Calculated properties

mBEEF run on tetragonal IrTi₂ [I4/mmm] finished: DOS near EF (about ±0.2 eV) = 0.401 states/eV per atom, mean magnitude of the group velocity on the Fermi surface = 4.521 10⁵ m/s